RuScHf (space group No. 47), superlattice with 1/1 periodicity
functional: r²SCAN
mean distance from Sc to its 8 nearest neighbours: 2.979 Å